Computed values

- α-cristobalite SiO<sub>2</sub>(101) with a single-silanol density of 4.9 nm⁻², reaction O-GaMe2* + AcOH → O-GaMe(OAc)* + CH4 (co-reactant's ligand exchange; following O-H* + GaMe3 → O-GaMe2* + CH4; the grafted Ga is bonded to one O and one OH of the surface), slab area 1.63 nm² per cell: r2SCAN+rVV10 (remark: this method missed its lab check on barriers) transition-state energy above the adsorbed reactants 0.73 eV, energy of the transition state with respect to the infinitely separated reactants -0.30 eV, back-reaction barrier from the surface-bound products 0.86 eV